Simulation summary

| formula | symmetry | system | theory | remark | result |
|---|---|---|---|---|---|
| Sr2Ag3Al | Cm | on the lattice of Sr2Zn3Al | r2SCAN+SOC | - | near-Fermi-level density of states (DOS, window half-width ≈ 0.2 eV) 0.563 states/eV per atom |
| tetragonal lithium barium bismuth phosphide Li$_2$BaBiP | I4mm | - | SOGGA | - | near-Fermi-level density of states (DOS, window half-width ≈ 0.2 eV) 0.212 states/eV per atom |
| orthorhombic platinum monogermanide | - | +3% (001) biaxial strain | hybrid DFT (HSE06) | - | near-Fermi-level density of states (DOS, window half-width ≈ 0.2 eV) 0.205 states/eV per atom; strain energy 21.35 meV/atom; average of the two in-plane principal stresses (tension taken as positive) 6.534 GPa |
| orthorhombic barium silver oxide Ba$_2$AgO$_3$ | Immm | - | DFT (r2SCAN) | - | near-Fermi-level density of states (DOS, window half-width ≈ 0.2 eV) 0.106 states/eV per atom |
| cubic Mg-Sc-Ir-Pt compound MgScIrPt | F-43m | - | SCAN+rVV10 | doubtful | near-Fermi-level density of states (DOS, window half-width ≈ 0.2 eV) 0.218 states/eV per atom |
| Cu3Au-type Cu$_3$Pt | - | - | hybrid DFT (HSE06) | - | near-Fermi-level density of states (DOS, window half-width ≈ 0.2 eV) 0.249 states/eV per atom; Fermi velocity averaged over the Fermi surface 9.278 10⁵ m/s |
| tetragonal hafnium titanium nitride Hf$_2$TiN$_3$ | I4/mmm | - | DFT-PBEsol | - | near-Fermi-level density of states (DOS, window half-width ≈ 0.2 eV) 0.329 states/eV per atom; intraband plasma frequency ω$_p$ (isotropic average) 7.166 eV; ω$_p$ (basal plane) 8.247 eV; ω$_p$ ∥ c 4.248 eV; ρ$_{0λ}$ averaged over transport directions 7.945 10⁻¹⁶ Ω m²; basal-plane ρλ 6.210 10⁻¹⁶ Ω m² |
| orthorhombic Ta-Au-Al compound Ta$_2$AuAl | Cmm2 | - | rev-vdW-DF2 | - | near-Fermi-level density of states (DOS, window half-width ≈ 0.2 eV) 0.516 states/eV per atom; Fermi velocity averaged over the Fermi surface 3.959 10⁵ m/s |